Simulation summary

Crystal	System	Method	Remark	Segregation energy relative to a substitutional site in bulk Cu (negative = favorable segregation) [eV]
F at the coincidence interface of Cu(111) with Ti-terminated TiN(111)	most stable interstitial site, one solute atom per 0.66 nm², matched at 4:3 surface cells, rotated by 30°, TiN strained by -2.4% and -2.4%	r2SCAN	not checked against measurements; an idealized interface, with no sites tried inside the TiN	-1.45
Ca solute at the Σ5(310)[001] STGB in fcc Cu	on the most open Cu site of the GB, 1 solute/0.81 nm²	r2SCAN	this method missed its lab check	-2.08
interfacial Bi at coincident Cu(111)/w-AlN(0001) (Al-terminated)	solute substitution for Cu at a distance of 3.2 Å from the interface plane, one solute per 0.72 nm², 13:9 surface-cell coincidence, 13.9° rotation, strain on AlN -2.2% and -2.2%	r2SCAN	not checked against measurements; an idealized interface, with no sites tried inside the AlN	-0.25
Nb at the coincidence interface of Cu(111) with Ru(0001)	substituting for Cu 3.2 Å from the interface plane, one solute atom per 0.72 nm², matched at 13:12 surface cells, rotated by 16.1°, Ru strained by -2.7% and -2.7%	r2SCAN	not checked against measurements; an idealized interface, with no sites tried inside the Ru	-0.33
Ti at the coincidence interface of Cu(111) with Mo(110)	substituting on the most open Cu site, one solute atom per 1.11 nm², matched at 10:8 surface cells, rotated by 5.3°, Mo strained by 0.3% and -1.7%	r2SCAN	not checked against measurements; an idealized interface, with no sites tried inside the Mo	-0.56